First-principles data

interstitial H near the interface of HfO2 on In-terminated InP(001), 6.2 Å into the InP from interface 2, the lower cation-terminated (001) face of InP against HfO2, bonded to 1 P at charge +1, bonded to 1 In at charge -1
functional: HSE06
remark: one site in one model; its depth differs with its charge; this method missed its lab check
ε(+1/-1) − E_VBM, InP: 1.31 eV
E_CBM(InP) − ε(+1/-1): 0.01 eV
thermodynamic charge-state transition energy (+1/-1) measured from the valence band top of amorphous HfO2: 2.83 eV
E_CBM(a-HfO2) − ε(+1/-1): 2.73 eV

H_i near the Al2O3/InP(001) interface with In termination, 9.1 Å into the InP from interface 1, the upper cation-terminated (001) face of InP against Al2O3, bonded to 1 P at charge +1, bonded to 1 In at charge -1
functional: TASK
remark: one site in one model; a metastable level in HSE06; its depth differs with its charge; the same calculation in HSE06 missed its lab check
ε(0/-1) − E_VBM, InP: 0.76 eV